Simulation summary

Calculations on polar orthorhombic ZrO2 (space group Pca2_1) with 3.12% of the cations replaced by In and 3.12% by Ta (zero stress, one Zr30InTaO64 special quasirandom structure (SQS)) with r2SCAN+rVV10 yield a crystal density of 6.218 g cm⁻³ and an effective phonon frequency of the polar modes of 305 cm⁻¹.
Calculations on randomly placed Y atoms on Al sites in Al2Y [Fd-3m] (Al-site fraction 9%, overall site fraction 5.9/100) with DFT (PBEsol) yield a crystal density of 4.07 g cm⁻³ and a relative volume difference from the pristine crystal with the same number of sites (uncertain by 0.5 percentage points or more) of 5.3 %.
With r2SCAN+rVV10, we obtain for B/Y co-substituted wurtzite AlN with cation-site fractions of 12.5% B and 12.5% Y (zero stress, one Al36B6Y6N48 special quasirandom structure (SQS)) a crystal density of 3.587 g cm⁻³, an effective polar-mode frequency perpendicular to the c-axis of 584 cm⁻¹ and an effective frequency of polar phonons polarised along c of 550 cm⁻¹.
With r2SCAN+rVV10, we obtain for Ca-doped, O-deficient tetragonal HfO2 (P42/nmc) with Ca on 3.12% of cation sites and compensating vacancies on 1.56% of O sites (+3% biaxial strain relative to the polar phase's (111) plane, lowest-energy orientation for this phase, one Hf31CaO63 SQS cell) (remark: the tetragonal cell is distorted, and is tetragonal only on average) a crystal density of 10.086 g cm⁻³ and an effective phonon frequency of the polar modes of 269 cm⁻¹.
With r2SCAN+rVV10, we obtain for tetragonal (P42/nmc) ZrO2 with Y on 6.25% of the cation sites and compensating vacancies on 1.56% of the O sites (clamped to the polar phase's (111) plane at +1% biaxial strain, in its own lowest orientation, one quasi-random Zr30Y2O63 cell) a crystal density of 5.963 g cm⁻³ and an effective phonon frequency of the polar modes of 215 cm⁻¹.
With r2SCAN+rVV10, we obtain for In/La co-substituted wurtzite AlN with cation-site fractions of 12.5% In and 12.5% La (zero stress, one Al36In6La6N48 special quasirandom structure (SQS)) a crystal density of 4.562 g cm⁻³, an effective polar-mode frequency perpendicular to the c-axis of 525 cm⁻¹ and an effective frequency of polar phonons polarised along c of 471 cm⁻¹.
With rev-vdW-DF2, we obtain for solid Zn(C11H22N2PS2)2 (C11H22N2PS2 has SMILES CC(C)P([S-])(=NC(=S)N1CCCC1)C(C)C) (P21/c molecular crystal, primitive cell of 4 formula units, disorder represented by an ordered model) a calculated density of 1.372 g cm⁻³ and a unique-axis lattice constant of 15.159 angstrom.
With r2SCAN+rVV10, we obtain for scandium-doped wurtzite AlN (41.7% of cation sites) ((0001) layer biaxially strained by -2%, one Al28Sc20N48 quasirandom cell, no configurational averaging) a crystal density of 3.453 g cm⁻³, an effective polar-mode frequency perpendicular to the c-axis of 616 cm⁻¹ and an effective frequency of polar phonons polarised along c of 515 cm⁻¹.
Calculations on Zn/Hf co-substituted wurtzite AlN with cation-site fractions of 16.7% Zn and 16.7% Hf ((0001) layer biaxially strained by -3%, one Al32Zn8Hf8N48 quasirandom cell, no configurational averaging) with r2SCAN+rVV10 yield a crystal density of 5.528 g cm⁻³, an effective polar-mode frequency perpendicular to the c-axis of 616 cm⁻¹ and an effective frequency of polar phonons polarised along c of 532 cm⁻¹.
With r2SCAN+rVV10, we obtain for (Si, Ce) co-doped monoclinic ZrO2 (P21/c) with 6.25% Si and 6.25% Ce on the cation sites (zero stress, one Zr28Si2Ce2O64 special quasirandom structure (SQS)) (remark: the monoclinic phase is strongly distorted) a crystal density of 5.747 g cm⁻³ and an effective phonon frequency of the polar modes of 341 cm⁻¹.
Calculations on Gd-doped, O-deficient tetragonal ZrO2 (P42/nmc) with Gd on 6.25% of cation sites and compensating vacancies on 1.56% of O sites (+1% biaxial strain relative to the polar phase's (001) plane, lowest-energy orientation for this phase, one Zr30Gd2O63 SQS cell) with r2SCAN+rVV10 yield a crystal density of 6.060 g cm⁻³ and an effective phonon frequency of the polar modes of 175 cm⁻¹.
With r2SCAN+rVV10, we obtain for Li/Hf co-substituted wurtzite GaN with cation-site fractions of 12.5% Li and 25% Hf (zero stress, one Ga30Hf12Li6N48 special quasirandom structure (SQS)) a crystal density of 7.034 g cm⁻³, an effective polar-mode frequency perpendicular to the c-axis of 523 cm⁻¹ and an effective frequency of polar phonons polarised along c of 382 cm⁻¹.
Calculations on Ca/Ta co-substituted wurtzite GaN with cation-site fractions of 25% Ca and 12.5% Ta (zero stress, one Ga30Ca12Ta6N48 special quasirandom structure (SQS)) with r2SCAN+rVV10 yield a crystal density of 5.691 g cm⁻³, an effective polar-mode frequency perpendicular to the c-axis of 452 cm⁻¹ and an effective frequency of polar phonons polarised along c of 390 cm⁻¹.
With r2SCAN+rVV10, we obtain for scandium-doped wurtzite AlN (16.7% of cation sites) ((0001) layer biaxially strained by -3%, one Al40Sc8N48 quasirandom cell, no configurational averaging) a crystal density of 3.463 g cm⁻³, an effective polar-mode frequency perpendicular to the c-axis of 678 cm⁻¹ and an effective frequency of polar phonons polarised along c of 608 cm⁻¹.
Calculations on Ga(C4H10O)Cl3(s) (C4H10O = CCOCC in SMILES notation) (molecular solid, space group: P21/c, formula units per primitive cell: 4, packing: hypothetical, from the Al analog) with rev-vdW-DF2 yield a calculated density of 1.720 g cm⁻³, a unique-axis lattice constant of 11.059 angstrom and a frequency of the lowest optical mode at the Γ point of 24 cm⁻¹.
Calculations on Ca/Nb co-substituted wurtzite GaN with cation-site fractions of 16.7% Ca and 8.33% Nb (zero stress, one Ga36Ca8Nb4N48 special quasirandom structure (SQS)) with r2SCAN+rVV10 yield a crystal density of 5.382 g cm⁻³, an effective polar-mode frequency perpendicular to the c-axis of 496 cm⁻¹ and an effective frequency of polar phonons polarised along c of 460 cm⁻¹.
With r2SCAN+rVV10, we obtain for Si-doped monoclinic ZrO2 (P21/c) with 6.25% of cation sites substituted (zero stress, one Zr30Si2O64 special quasirandom structure (SQS)) a crystal density of 5.643 g cm⁻³ and an effective phonon frequency of the polar modes of 358 cm⁻¹.
With r2SCAN+rVV10, we obtain for Gd-doped, O-deficient tetragonal Hf0.5Zr0.5O2 (P42/nmc) with Gd on 6.25% of cation sites and compensating vacancies on 1.56% of O sites (+1% biaxial strain relative to the polar phase's (001) plane, lowest-energy orientation for this phase, one Hf15Zr15Gd2O63 SQS cell) (remark: the tetragonal cell is distorted, and is tetragonal only on average) a crystal density of 8.076 g cm⁻³ and an effective phonon frequency of the polar modes of 244 cm⁻¹.
Calculations on Gd(C5H5)3 (solid) (molecules joined by long bonds, space group P21/c, 8 formula units per primitive cell, hypothetical packing copied from the Ho analogue) with rev-vdW-DF2 yield a calculated density of 2.062 g cm⁻³ and a unique-axis lattice constant of 14.147 angstrom.
Calculations on solid W(C4H6)(C5H5)(allyl) (C4H6 has SMILES C=CC=C) (molecular crystal, space group P21/c, 4 formula units per primitive cell, hypothetical packing copied from the Mo analogue) with rev-vdW-DF2 yield a calculated density of 2.308 g cm⁻³ and a unique-axis lattice constant of 7.374 angstrom.
Calculations on solid Zn4(C2H7N2)4(Et)4 (C2H7N2 has SMILES CN(C)[NH-]) (crystalline molecular solid, P21/c symmetry, primitive-cell Z = 4) with rev-vdW-DF2 yield a calculated density of 1.562 g cm⁻³ and a unique-axis lattice constant of 14.507 angstrom.
With RPBE on rescaled r2SCAN cells, we obtain for amorphous Ta50C25N25 (a-Ta50C25N25) (equal spin-up and spin-down densities imposed) (remark: not checked against measurements; a learned potential made the glass) a volumetric mass density of 12.90 g cm⁻³.
With r2SCAN+rVV10, we obtain for Pb-doped monoclinic HfO2 (P21/c) with Pb on 3.12% of cation sites and charge-compensating vacancies on 1.56% of O sites (zero stress, one Hf31PbO63 special quasirandom structure (SQS)) a crystal density of 10.204 g cm⁻³ and an effective phonon frequency of the polar modes of 338 cm⁻¹.
With DFT (PBEsol), we obtain for NiSi2 in amorphous form (melt-quench model) (remark: a learned potential made the glass) a volumetric mass density of 4.65 g cm⁻³ and a volume change from the Fm-3m crystal with as many atoms (uncertain by 0.5 points or more) of 4.7 %.
Calculations on Mg/Ti co-substituted wurtzite AlN with cation-site fractions of 16.7% Mg and 16.7% Ti ((0001) layer biaxially strained by +1%, one Al32Mg8Ti8N48 quasirandom cell, no configurational averaging) with r2SCAN+rVV10 yield a crystal density of 3.290 g cm⁻³, an effective polar-mode frequency perpendicular to the c-axis of 615 cm⁻¹ and an effective frequency of polar phonons polarised along c of 531 cm⁻¹.
With r2SCAN+rVV10, we obtain for a Si27C18O45H54 supercell representing low-k OSG (SiCOH) with 2 terminal methyls per 3 Si (from 5 simulation cells, each containing 144 atoms) (remark: the glass is a bond-switching model) a density of 1.61 g/cm³.
With r2SCAN+rVV10, we obtain for magnesium-doped wurtzite ZnO (4.17% of cation sites) (zero stress, one Zn46Mg2O48 special quasirandom structure (SQS)) a crystal density of 5.650 g cm⁻³, an effective polar-mode frequency perpendicular to the c-axis of 410 cm⁻¹ and an effective frequency of polar phonons polarised along c of 387 cm⁻¹.
With r2SCAN+rVV10, we obtain for Nb-doped t-Hf0.5Zr0.5O2 (P42/nmc) with 12.5% of cation sites substituted and 3.12% of cation sites vacant for charge compensation (zero stress, one Zr14Hf13Nb4O64 special quasirandom structure (SQS)) (remark: the tetragonal cell is distorted, and is tetragonal only on average) a crystal density of 7.788 g cm⁻³ and an effective phonon frequency of the polar modes of 214 cm⁻¹.
With r2SCAN+rVV10, we obtain for Hf-substituted wurtzite Zn0.67Mg0.33O (cation-site fraction 4.17%) with compensating cation vacancies (cation-site fraction 4.17%) (zero stress, one Zn28Mg16Hf2O48 special quasirandom structure (SQS)) a crystal density of 4.950 g cm⁻³, an effective polar-mode frequency perpendicular to the c-axis of 442 cm⁻¹ and an effective frequency of polar phonons polarised along c of 319 cm⁻¹.
With DFT (PBEsol), we obtain for randomly placed Ni vacancies in NiAl (nickel monoaluminide) [Pm-3m] (Ni-site fraction 24%, overall site fraction 11.8/100) a crystal density of 5.25 g cm⁻³ and a relative volume difference from the pristine crystal with the same number of sites (uncertain by 0.5 percentage points or more) of -2.6 %.
With r2SCAN+rVV10, we obtain for Ti-doped polar orthorhombic HfO2 (Pca2₁) with Ti on 6.25% of cation sites ((111) layer biaxially strained by -3%, one Hf30Ti2O64 quasirandom cell, no configurational averaging) a crystal density of 10.620 g cm⁻³ and an effective phonon frequency of the polar modes of 325 cm⁻¹.
Calculations on amorphous Hf2Si (melt-quenched) with DFT (PBEsol) (remark: not fully relaxed; a learned potential made the glass) yield a volumetric mass density of 11.3 g cm⁻³ and a volume change from the I4/mcm crystal with as many atoms (uncertain by 0.5 points or more) of 3.8 %.